Computed values

LDA against the same mixture relaxed again run on Ga2ZnGeAs4 (No. 82), compare: mixture finished: E(compound) − E(competing-phase mixture) in DFT-LDA = 7 meV per atom
DFT-r2SCAN run on Hf4SbN4Te (No. 10), (10-1) surface plane finished: specific surface energy = 0.92 J m-2
DFT-r2SCAN run on HfScLi2N3 (No. 14) finished: cell volume per atom = 10.3 Å³/atom
DFT-r2SCAN run on Cu4CoI5 (P1), (01-1) surface (remark: on (01−1), next to Co and Cu) finished: energy of dissociatively adsorbed H2 with adjacent fragments, using the r²SCAN functional = 0.99 eV
r2SCAN+rVV10 run on Sr8Bi3AsTe2 (C2) finished: bulk modulus K = 34 GPa
the study of a defect (r2SCAN, along one configuration coordinate) run on AlInS3 (No. 169), Be-for-Al substitution finished: acceptor-related photoluminescence bandwidth (room temperature) = 0.46 eV, Huang-Rhys factor of the defect = 16.8
DFT-r2SCAN run on Hf3N2 (Immm) finished: density = 13.43 g/cm3, energy above the lowest-energy combination of other phases = 73 meV per atom, E_coh = 7.27 eV/atom, electronic DOS g(E_F) = 0.42 per eV per atom
DFT-r2SCAN run on Lu2Mo3O12 (lutetium molybdate) (No. 113), (201) surface plane finished: ionization energy = 7.63 eV
DFT-r2SCAN run on orthorhombic cobalt monophosphide, (210) surface plane finished: work function Φ = 5.20 eV
DFT-r2SCAN run on La4Na2Ge2Te3 (No. 164) finished: cell volume per atom = 32.3 Å³/atom
r2SCAN+rVV10 run on NaBiS2 (sodium bismuth sulfide) (No. 141) finished: density = 5.36 g/cm3, energy above the lowest-energy combination of other phases = 22 meV per atom, E_coh = 3.32 eV/atom
DFT-r2SCAN run on Pt2FeHf (No. 139), (112) surface plane, slab: large finished: E_ads(C) from r2SCAN = 2.55 eV, E_ads(O) from r2SCAN = -1.30 eV, difference in adsorption energies (C minus O) at the r²SCAN level = 3.85 eV
DFT-r2SCAN run on LaWN2 (Pnma) finished: formation energy = -1.02 eV/atom
r2SCAN+rVV10 run on Ca2BeAs2 (Ibam) finished: density = 3.68 g/cm3, energy above the lowest-energy combination of other phases = -53 meV per atom, E_coh = 4.02 eV/atom
DFT (LDA) run on TaSnGaO6 (No. 102) finished: formation energy = -2.48 eV/atom
r2SCAN+rVV10 run on Hg5Cd12GeSe6S12 (Cm) finished: cell volume per atom = 26.3 Å³/atom